First-principles data

| compound | space group | case | functional | remark | result |
|---|---|---|---|---|---|
| AlCuN₄Si₂ | Pc | Ni_Si center | r2SCAN, against HSE06's band edges | - | defect's acceptor level, above the valence-band top 1.26 eV; depth of Ni's deepest level 1.43 eV |
| F₂O₉Pb₂Ti₄ | C2/m | Al_Ti center | r2SCAN, against HSE06's band edges | - | defect's acceptor level, above the valence-band top 0.56 eV; defect's deepest level, from the nearer band edge 0.56 eV; defect's classical barrier to capture 0.71 eV |
| wurtzite aluminum arsenide | P6₃mc | Ge_As center | r2SCAN+rVV10, against HSE06's band edges | - | defect's acceptor level, above the valence-band top 0.25 eV; defect's deepest level, from the nearer band edge 0.25 eV; peak energy of the acceptor's emission 2.00 eV; defect's classical barrier to capture 7.01 eV |
| anti-bixbyite beryllium nitride | - | Li_Be center | r2SCAN, against HSE06's band edges | - | defect's acceptor level, above the valence-band top 0.57 eV; defect's deepest level, from the nearer band edge 0.57 eV; peak energy of the acceptor's emission 3.43 eV; defect's classical barrier to capture 5.18 eV |
| AgInS₄Si | I4̄ | Al_Si center | r2SCAN, against HSE06's band edges | - | defect's acceptor level, above the valence-band top 0.66 eV; defect's deepest level, from the nearer band edge 0.66 eV; peak of the defect's emission 2.11 eV; defect's classical barrier to capture 7.98 eV |
| AgInO₆Si₂ | C2/c | N_O center | r2SCAN, against HSE06's band edges | - | defect's acceptor level, above the valence-band top 1.97 eV; depth of N's deepest level 1.77 eV |
| Ruddlesden-Popper barium orthostannate | - | Clᵢ center | r2SCAN, against HSE06's band edges | - | defect's acceptor level, above the valence-band top 1.73 eV; defect's deepest level, from the nearer band edge 1.73 eV |
| BrLuTe | Pmmn | Se_Br center | r2SCAN+rVV10, against HSE06's band edges | relaxed again to a c axis 9% shorter than its try's | defect's acceptor level, above the valence-band top 0.26 eV; defect's deepest level, from the nearer band edge 0.26 eV |
| Cl₂S₂Ta | C2/m | Hᵢ center | r2SCAN+rVV10, against HSE06's band edges | - | defect's acceptor level, above the valence-band top 0.93 eV; defect's deepest level, from the nearer band edge 0.93 eV; formation energy of interstitial H⁺ at the valence-band top 1.54 eV |
| B₃Ba₅KO₉Po | I4/mcm | Hᵢ center | a hydrogen-like model (on r2SCAN's band mass) | a hydrogen-like estimate | defect's acceptor level, above the valence-band top 0.04 eV; defect's deepest level, from the nearer band edge 0.04 eV |
| AsCa₂I | R3̄m | Te_I center | a hydrogen-like model (on r2SCAN's band mass) | a hydrogen-like estimate | defect's acceptor level, above the valence-band top 0.12 eV; defect's deepest level, from the nearer band edge 0.12 eV |
| ordered Ga₀.₂Al₀.₈As₀.₆P₀.₄ | Cmc2₁ | Ge_As center | r2SCAN, against HSE06's band edges | - | defect's acceptor level, above the valence-band top 0.49 eV; defect's deepest level, from the nearer band edge 0.49 eV; peak energy of the acceptor's emission 1.62 eV; defect's classical barrier to capture 4.69 eV |